Simulation summary

With LDA (VWN), we obtain for Cu10AlIn [No. 189] (m/n superlattice, m = 1, n = 1) a theoretical band gap of 0.00 eV.
With DFT-PBEsol, we obtain for NaTbSe2 [No. 166] a theoretical band gap of 0.21 eV.
With AM05, we obtain for MoAl5 [P6322] a theoretical band gap of 0.00 eV.
Calculations on BaCdSb2 [No. 129] with r2SCAN+SOC yield a theoretical band gap of 0.00 eV.
Calculations on Ni3Pt [I4/mmm] with DFT-HSE06 yield a theoretical band gap of 0.00 eV.
Calculations on Yb2PdPtSb2 [No. 115] (m/n superlattice, m = 1, n = 1) with DFT-HSE06 yield a theoretical band gap of 0.00 eV.
With r2SCAN+SOC, we obtain for Sc3TiNiPt [No. 123] (m/n superlattice, m = 1, n = 1) a theoretical band gap of 0.00 eV.
Calculations on WMoAsPBr2 [No. 156] (m/n superlattice, m = 1, n = 1) with GW (G0W0@HSE06) yield a theoretical band gap of 0.72 eV.
Calculations on Zr4Ag [I4/mmm] with HSEsol yield a theoretical band gap of 0.00 eV.
Calculations on Li2TaNbFe2Sn2 [No. 31] (m/n superlattice, m = 2, n = 2) with DFT-HSE06 yield a theoretical band gap of 1.33 eV.
Calculations on LaRhBN [P4/nmm] with PBEsol+DMFT yield a theoretical band gap of 0.00 eV.
With DFT-r2SCAN, we obtain for Hf2As [No. 139] a theoretical band gap of 0.00 eV.
Calculations on CeAuSi [No. 186] with r2SCAN+SOC yield a theoretical band gap of 0.00 eV.
Calculations on Li2SiTe3 [No. 44] with DFT-HSE06 yield a theoretical band gap of 0.85 eV.
With DFT (LDA), we obtain for AgIn [No. 62] a theoretical band gap of 0.00 eV.
With HSE12, we obtain for TaMoIrRh [No. 47] a theoretical band gap of 0.00 eV.
With DFT-HSE06, we obtain for Hf2GaC [R3m] a theoretical band gap of 0.00 eV.
With DFT-r2SCAN, we obtain for Ba3SrCa4Sn2Si2 [No. 1] (m/n superlattice, m = 2, n = 2) a theoretical band gap of 0.52 eV.
With DFT-HSE06, we obtain for HfZrGe2 [No. 26] (m/n superlattice, m = 2, n = 2) a theoretical band gap of 0.00 eV.
With LAK, we obtain for NiSnN2 [No. 122] (remark: doubtful: a missing or small moment may come from starting with too little spin, or none) a theoretical band gap of 0.00 eV.
With PBEsol+DMFT, we obtain for Ni4InSb [No. 216] a theoretical band gap of 0.00 eV.
Calculations on YZrCoNiAl [No. 25] (m/n superlattice, m = 1, n = 1) with DFT-PBEsol yield a theoretical band gap of 0.00 eV.
With DFT-PBEsol, we obtain for CsAuSeS [No. 26] (m/n superlattice, m = 2, n = 2) a theoretical band gap of 0.92 eV.
Calculations on Zr2Co [No. 139] with SOGGA yield a theoretical band gap of 0.00 eV. As measured, Zr2Co (I4/mcm) has a band gap of 0 eV (a metal, no gap).